crystal; symmetry; case; theory; remark; result
Hf2FeIn; P4/mmm; -; TASK; -; density of states within about 0.4 eV of the Fermi level 0.694 states/eV per atom
HfGe; Fm3̄m; neutral hafnium vacancy, 32-atom supercell; DFT-PBEsol; -; density of states within about 0.4 eV of the Fermi level 0.324 states/eV per atom
TiMo3N4; P63/mmc; C substituting for N (next to 6 Mo), 12.5% C; DFT (LDA); -; density of states within about 0.4 eV of the Fermi level 0.417 states/eV per atom
Co₂Ni₂GeSi₃; Pm; iron substitutional on cobalt (10-fold site), substitution level 1/8; DFT-PBEsol; -; "density of states within about 0.4 eV of the Fermi level 0.381 states/eV per atom; spin polarisation near the Fermi level -4.07 %; net spin moment of the cell 0.751 μB; largest spin moment on one atom 0.540 μB"
HfZrSi4; P-1; -; DFT-r2SCAN; -; "density of states within about 0.4 eV of the Fermi level 0.268 states/eV per atom; shear modulus (Hill average) 99.26 GPa; Young's modulus (Hill average) 238.1 GPa; energy of mixing from HfSi2 and ZrSi2 in the Cmcm structure 0.240 meV/atom; Poisson's ratio (Hill average) 0.199; longitudinal speed of sound in a polycrystal 6.416 km/s"
Ti₂AlC MAX phase; -; scandium substitutional on titanium, dopant: Sc, 25%; r2SCAN+D3(BJ)-ATM; -; density of states within about 0.4 eV of the Fermi level 0.451 states/eV per atom
BaIr₄Si₄; I4/m; antimony substitutional on silicon, substitution level 1/12; DFT-HSE06; -; density of states within about 0.4 eV of the Fermi level 0.237 states/eV per atom
Ba₄Sb₃; I4̄3d; neutral native antimony interstitial, 28-atom supercell; optB88-vdW; -; density of states within about 0.4 eV of the Fermi level 0.555 states/eV per atom
Mg₃Al₁₃; Amm2; neutral aluminum vacancy (site 7 of 7), 32-atom supercell; DFT-PBEsol; doubtful: the k-mesh, or the interpolation on it, may be too coarse; density of states within about 0.4 eV of the Fermi level 0.374 states/eV per atom
Mo₃Si₄; I4/mmm; neutral molybdenum on the silicon site (10-fold site), 35-atom supercell; v2-sregTM; -; density of states within about 0.4 eV of the Fermi level 0.328 states/eV per atom
SrPt2O6; P-31m; neutral O vacancy, 27-atom cell; optB88-vdW; -; density of states within about 0.4 eV of the Fermi level 0.739 states/eV per atom
Ta₂Nb₂TiC₅; R3m; zirconium substitutional on niobium (site 2 of 2), substitution level 1/8; SG4; -; density of states within about 0.4 eV of the Fermi level 0.324 states/eV per atom
ordered Sn₀.₂₅Ge₀.₇₅; R3̄m; neutral tin on the germanium site (site 3 of 3), 32-atom supercell; SCAN+rVV10; -; density of states within about 0.4 eV of the Fermi level 0.077 states/eV per atom
Zn₃Al; I4/mmm; germanium substitutional on aluminum, substitution level 1/8; AM05; -; density of states within about 0.4 eV of the Fermi level 0.317 states/eV per atom
HfTaS₂Se₂; -; 2D sheet; WC; -; density of states within about 0.4 eV of the Fermi level 0.375 states/eV per atom
Pd₅Ag₂Au; Cmmm; -; r2SCAN+rVV10; -; "density of states within about 0.4 eV of the Fermi level 0.820 states/eV per atom; energy of mixing from Pd5Ag3 and Pd5Au3 in the Cmmm structure -3.200 meV/atom"
Ca₅Zn₂Al; Fmmm; neutral aluminum vacancy, 32-atom supercell; HISS; -; density of states within about 0.4 eV of the Fermi level 0.618 states/eV per atom
Y₆BS₅; C2/m; -; SG4; -; density of states within about 0.4 eV of the Fermi level 0.340 states/eV per atom
SrMgZn₂Ge₂; P3̄m1; neutral germanium vacancy, 24-atom supercell; SOGGA; -; density of states within about 0.4 eV of the Fermi level 0.244 states/eV per atom
Hf₃N; P6₃22; neutral nitrogen vacancy, 24-atom supercell; LDA+SOC; -; density of states within about 0.4 eV of the Fermi level 0.684 states/eV per atom
FeCo7Pt8; C2/m; -; DFT-PBEsol; -; "density of states within about 0.4 eV of the Fermi level 1.124 states/eV per atom; spin polarisation near the Fermi level -52.74 %; largest spin moment on one atom 2.970 μB"
B2 PdCu; Pm3̄m; tantalum substitutional on copper, substitution level 1/16; DFT-PBEsol; -; density of states within about 0.4 eV of the Fermi level 0.479 states/eV per atom
TiV2; P63/mmc; -; DFT-PBEsol; -; "density of states within about 0.4 eV of the Fermi level 1.792 states/eV per atom; shear modulus (Hill average) 8.56 GPa; Young's modulus (Hill average) 25.23 GPa; elastic constant C11 178.7 GPa; elastic constant C12 161.9 GPa; elastic constant C13 142.0 GPa"
FePd₂Ni₅; C2/m; -; DFT-r2SCAN; -; "density of states within about 0.4 eV of the Fermi level 0.908 states/eV per atom; spin polarisation near the Fermi level -64.33 %; largest spin moment on one atom 3.106 μB"